- GaIn5As2P2Sb2 [C2]: r2SCAN meta-GGA mean atomic volume 28.5 Å3/atom
- EuOH [R-3m], -4.5% equibiaxial strain in (0001): DFT (PBEsol) cell length a 3.645 Å, cell length c 19.44 Å, crystallographic density D_x 7.528 g cm⁻³, average nearest-neighbor distance ⟨d_NN⟩ 2.247 Å, minimum distance from O to its nearest neighbors 2.194 Å, longest O bond length in the first coordination shell 2.415 Å